Calculated properties

ScPb₂BiO₆ (#14), (010) slab, 5.8 Å film by HSE06 → surface formation energy 0.6 J/m²
RuCu₃S₄ (#121), neutral Cu-on-Ru antisite defect (Cu(Ru)), 32-atom cell, from the pure elements by PET-OMAD-S (machine-learned potential) → defect formation enthalpy ΔHf 0.1 eV
Hf₂Ti₂C₃N (#166) by TASK → electronic density of states near the Fermi level (within about 0.4 eV) 0.208 states/eV per atom
Heusler TiPd₂Sn (#225), Co-on-Pd substitution (Co(Pd)), 1 in 16 by r2SCAN+rVV10 → electronic density of states near the Fermi level (within about 0.4 eV) 0.555 states/eV per atom
NaAgC₂ (#123) by PBEsol+D3 → effective mass of electrons 0.37 m0
Ga₄Al₂P₃As₃ (#6), Si-on-P substitution (Si(P)) (site 1 of 3), 1 in 6 by r2SCAN → energy of substitution 2.2 eV
RbO₂F₂ (#12) by HSE06 → electronic density of states near the Fermi level (within about 0.2 eV) 0.595 states/eV per atom
WRhPt₃Ni (#63) by HSE06 → calculated band gap 0.0 eV
HfTiV2N4 (R3m), (11-20) surface, 4.5 Å film by HSE06 → electron work function 3.3 eV
La2Pt3Zn2 (P21/m) by r2SCAN+D3(BJ)-ATM → electronic density of states near the Fermi level (within about 0.4 eV) 0.491 states/eV per atom
HfZrS₂Se₂ (#12) by r2SCAN+rVV10 → orientationally averaged effective hole mass (harmonic average) 0.688 m0
beta-CuCNS (#186), Se-on-N substitution (Se(N)), 1 in 8 by r2SCAN → total spin moment ms of the cell 0.999 μ_B, largest local magnetic moment (spin contribution) 0.369 μ_B
Pb₃SSe₂ (#12) by r2SCAN → cell volume per atom 29 A^3/atom
TiRuO₄ (#14) by MACE-MPA-0 (machine-learned potential) → bulk modulus B0 219 GPa
TaMoSi2C4 (P3m1) by PBEsol → electronic density of states near the Fermi level (within about 0.2 eV) 0.391 states/eV per atom, Voigt–Reuss–Hill shear modulus 81.31 GPa, E_VRH 217.4 GPa, C11 378.2 GPa, C12 130.7 GPa, C13 130.7 GPa
LaPdNiGe₂ (#129), (100) slab, 4.2 Å film by r2SCAN → mean nearest-neighbour distance 2.517 Å, extent of the slab's atomic coordinates along the surface normal 2.372 Å, minimum distance between any two atoms 2.373 Å
Sc8BiSb5 (I-4) by TM → electronic density of states near the Fermi level (within about 0.4 eV) 0.958 states/eV per atom
Mn₂Zr₂CGe₂ (#139), (100) slab, 7.6 Å film by PBEsol → surface formation energy 2.1 J/m²
Mg₄Pt₂GaSi (#187), neutral Pt-on-Ga antisite defect (Pt(Ga)), 32-atom cell, from the pure elements by HSE06 (remark: doubtful: it includes the strain energy of another functional's geometry) → defect formation enthalpy ΔHf 1.1 eV
La₂Rh₄AgAs₃ (#115) by r2SCAN+SOC → electronic density of states near the Fermi level (within about 0.4 eV) 0.517 states/eV per atom
HfZr2Ag (P4/mmm), (110) surface, 8.9 Å film by PBEsol → electronic density of states near the Fermi level (within about 0.2 eV) 1.294 states/eV per atom
SnGeSi₁₄ (#160) by mBEEF → calculated max. energy gap near EF 0.215 eV, calculated energy of the lowest unoccupied state relative to the highest occupied state 0.215 eV
TiSe (#62) by TASK → electronic density of states near the Fermi level (within about 0.4 eV) 0.516 states/eV per atom
open-framework Si (Si24) (#63), substitutional Rh (Rh(Si)) (site 3 of 3), 1 in 36 by LDA (remark: doubtful: it includes the strain energy of another functional's geometry) → energy of substitution 1.0 eV
Ba₂SrCaTe₄ (#10) by r2SCAN (remark: doubtful) → effective mass of electrons 0.38 m0
Al2O3 (C2/c), (110) surface, 9.3 Å film by optPBE-vdW → ionization potential (IP) 7.9 eV
NaHSe (#40), P-on-Se substitution (P(Se)), 1 in 16 by r2SCAN (remark: doubtful: the result may have an error that comes from the set-up or the analysis) → largest local magnetic moment (spin contribution) 0.115 μ_B
Fe6Ga4Si5Ge3 (Amm2) by r2SCAN → calculated density 7.049 g/cm^3, mean nearest-neighbour distance 2.385 Å, length of lattice vector a 10.24 Å, cell length b 3.633 Å, lattice parameter c 12.31 Å, Si–neighbour distance averaged over the 7 closest atoms 2.441 Å
Zr₃RuFe₂ (#123), (101) slab, 9.0 Å film by r2SCAN → electronic density of states near the Fermi level (within about 0.2 eV) 0.710 states/eV per atom, spin polarisation near the Fermi level -15.10 %, largest local magnetic moment (spin contribution) 2.891 μ_B
Au₂In₃, (0001) film, about 13 Å thick, with Cu for the outermost In by GAM (remark: doubtful) → electron work function 4.7 eV
Ba₃Fe₂InO₉ (#164), neutral vacant Ba site (Va(Ba)) (site 1 of 2), 30-atom cell by r2SCAN → mean radial displacement of the defect's first coordination shell (positive outward) 0.011 Å, displacement d_max of the most displaced host atom 0.112 Å
Fe5Si3 (P63/mcm) by LDA → electronic density of states near the Fermi level (within about 0.4 eV) 1.049 states/eV per atom, spin polarisation near the Fermi level -28.21 %, largest local magnetic moment (spin contribution) 1.608 μ_B [experiment: ordered moment 1.05 μB (Mn5Si3 type, for Fe, one of two inequivalent Fe sites)]